First-principles data

## Mo4V [No. 12], (100) slab, film thickness 6.3 Å
DFT (PBEsol) results
surface energy per unit area: 3.30 J/m²

## ordered In0.2Ga0.4Al0.4N [No. 107], (110) slab, film thickness 8.6 Å
DFT (r2SCAN) results
CBM depth below vacuum: 3.33 eV

## NbHf5N6 [No. 155], hafnium-site vanadium (site 2 of 2), site fraction 1/20
DFT (PBEsol) results
DOS near EF (about ±0.4 eV): 0.300 states/eV per atom

## YIr3Al2 [P6/mmm]
DFT (PBEsol) results
bulk modulus K: 191 GPa

## Li2Ba2SbBi [No. 187], bismuth-site selenium, site fraction 1/4
hybrid DFT (HSE06) results
calculated largest Eg near the Fermi energy: 1.237 eV
calculated E_LUMO − E_HOMO: 0.000 eV

## Ir [No. 139], substitutional rhenium impurity, site fraction 1/36
DFT (PBEsol) results
substitution energy E_sub: -0.74 eV

## Ti5Co3Al2 [P4/mmm], (110) surface, 8.1 Å film
vdW-DF-C09 results
magnetization M: 0.08 μB per atom

## AlAg5 [No. 189], (10-10) slab, film thickness 17.1 Å
hybrid DFT (HSE06) results
calculated Eg: 0.00 eV

## TlHgCsCl6 [No. 149]
MACE-MPA-0 (machine-learned potential) results
remark: without LO-TO splitting
highest phonon wavenumber at q = 0 (without LO–TO splitting): 257 cm^-1

## ordered InAs0.4Sb0.6 [No. 8], (010) slab, film thickness 6.7 Å
hybrid DFT (HSE06) results
CBM depth below vacuum: 4.26 eV

## Mg3VO4 [Pm-3m], neutral V vacancy, 32-atom cell
DD-r2SCANH results
remark: doubtful: the run may have ended in a false, metastable or unconverged electronic or spin state
calculated largest Eg near the Fermi energy: 2.220 eV
calculated E_LUMO − E_HOMO: 0.000 eV
largest atomic spin magnetic moment: 2.632 Bohr magnetons

## Sc4GeS2 [No. 11], germanium-site aluminum, site fraction 1/4
r2SCAN+rVV10 results
substitution energy E_sub: 1.45 eV

## AlCuPt2 [No. 123], platinum-site indium, site fraction 1/16
HISS results
DOS near EF (about ±0.4 eV): 0.173 states/eV per atom

## ScTa5Nb10C8 [P3m1], middle pair
DFT (PBEsol) results
remark: doubtful
energy change ΔE on forming the pair from isolated defects: 0.013 eV

## SnNiHf4 [No. 124], (101) slab, film thickness 8.4 Å
DFT (r2SCAN) results
electron work function: 3.73 eV

## AlAgMg2Se4 [No. 121]
DFT (PBEsol) results
electron effective mass m*: 0.16 m₀

## NbSe2Br2 [No. 12], ultrathin sheet, 1-layer slab
rVV10 results
electron effective mass m*: 1.00 m₀

## In6AlP5Sb2 [P1], neutral O interstitial, 28-atom cell, from the pure elements
hybrid DFT (HSE06) results
remark: doubtful: it includes the strain energy of another functional's geometry
energy of formation: -2.61 eV

## In4NP2As [No. 8], (010) slab, film thickness 8.0 Å
DFT (PBEsol) results
surface energy per unit area: 0.57 J/m²

## Ga2SSeTe [Cm], (010) surface, 3.9 Å film
DFT (LDA) results
remark: doubtful: it includes the strain energy of another functional's geometry
surface energy per unit area: 0.43 J/m²

## SrSbAsO6 [No. 149]
hybrid DFT (HSE06) results
calculated minimum direct energy gap: 5.296 eV

## AlIn5As2Sb4 [No. 6], neutral indium-on-antimony antisite (site 1 of 4), relative to the pure elements, supercell of 24 atoms
DFT (r2SCAN) results
remark: doubtful
energy of formation: 1.59 eV

## Ti3NbO8 [No. 8], oxygen-site fluorine (site 3 of 8), site fraction 1/24
DFT (r2SCAN) results
substitution energy E_sub: 0.60 eV

## V11Fe [Immm], (001) surface, 18.6 Å film
SevenNet-l3i5 (machine-learned potential) results
surface energy per unit area: 2.42 J/m²

## Ni2Zr2Sc [No. 127], (100) slab, film thickness 7.3 Å
hybrid DFT (HSE06) results
remark: doubtful: it includes the strain energy of another functional's geometry
surface energy per unit area: 1.71 J/m²

## AuK2Cs3As2 [No. 166]
PET-MAD-S 1.6 (machine-learned potential) results
remark: without LO-TO splitting
highest phonon wavenumber at q = 0 (without LO–TO splitting): 190 cm^-1

## Cr4Mo3V2 [No. 164], (10-10) slab, film thickness 10.9 Å
hybrid DFT (HSE06) results
calculated Eg: 0.00 eV

## Ca2W2N5 [C2/m], (001) surface, 11.4 Å film
rMS-RPBEl results
electron work function: 2.40 eV

## FeYF6 [No. 12]
hybrid DFT (HSE06) results
remark: doubtful
electron effective mass m*: 6.14 m₀

## Ni3GeSi [No. 187], (11-20) slab, film thickness 11.4 Å
DFT (r2SCAN) results
surface energy per unit area: 1.70 J/m²

## PuH2 [No. 225], plutonium-site zirconium, site fraction 1/8
MACE-MPA-0 (machine-learned potential) results
remark: not the ground state
substitution energy E_sub: -0.08 eV

## Ga4As3Sb [Pmm2], Se substituting for As (site 1 of 2), 1 in 12
DFT (LDA) results
remark: doubtful: it includes the strain energy of another functional's geometry
substitution energy E_sub: 0.29 eV